Calculated properties

Calculations on the complex formed by a substitutional Al impurity and interstitial C in Si-I (charge 0, spin 1/2, about C2v symmetry, nucleus: Si with 4 Si at 2.33 to 2.36 Å, 3.24 Å from the atom with the most spin, mean of 4 alike) with DD-PBE0 on HSE06 geometries yield a net spin on the atom (in its Voronoi cell) of 0.035 electrons.
With HSE06, we obtain for a vacancy of Si next to interstitial H in zinc-blende SiGe in F-43m (an ordered alloy, charge -2, spin 1/2, about Cs symmetry, nucleus: Ge with 4 Si at 2.41 to 2.43 Å, 4.17 Å from the atom with the most spin, mean of 2 alike) a net spin on the atom (in its Voronoi cell) of 0.031 electrons, a net s spin on the atom (in its PAW sphere) of 0.003 electrons, a net p spin on the atom (in its PAW sphere) of 0.015 electrons and a net d spin on the atom (in its PAW sphere) of 0.001 electrons.
Calculations on As on Si's site next to interstitial H in α-quartz SiO2 in P3221 (charge -1, spin 1/2, about C1 symmetry, nucleus: Si with 4 O at 1.60 to 1.63 Å, 3.04 Å from the atom with the most spin) with DD-PBE0 on HSE06 geometries (remark: this charge is never the stable one) yield a net spin on the atom (in its Voronoi cell) of 0.001 electrons.
With r2SCAN on HSE06 geometries, we obtain for the complex formed by an O vacancy and a Si vacancy in zircon-type HfSiO4 (charge -1, spin 1/2, about C1 symmetry, nucleus: Hf with 8 O at 1.99 to 2.41 Å, 2.13 Å from the atom with the most spin) (remark: this charge is never the stable one) a net spin on the atom (in its Voronoi cell) of -0.007 electrons.
With DD-PBE0 on HSE06 geometries, we obtain for the complex formed by Si-site P and a Si vacancy in 4H-SiC (4H polytype, charge -1, spin 1, on the hexagonal site of Si and the quasi-cubic site of Si, about Cs symmetry, nucleus: Si with 4 C at 1.82 to 1.92 Å, 3.68 Å from the atom with the most spin) a net spin on the atom (in its Voronoi cell) of 0.003 electrons.
With PBEsol on HSE06 geometries, we obtain for the complex formed by Si-site C and Si-site C in beta-Si3N4 (charge +1, spin 1/2, about Cs symmetry, nucleus: Si with 4 N at 1.72 to 1.76 Å, 3.11 Å from the atom with the most spin, mean of 2 alike) a net spin on the atom (in its Voronoi cell) of 0.001 electrons.
Calculations on Hf-site Nb in monoclinic HfO2 (charge -1, spin 1, about C1 symmetry, nucleus: Hf with 7 O at 2.06 to 2.25 Å, 3.38 Å from the atom with the most spin) with HSE06 yield a net spin on the atom (in its Voronoi cell) of 0.012 electrons and a net d spin on the atom (in its PAW sphere) of 0.009 electrons.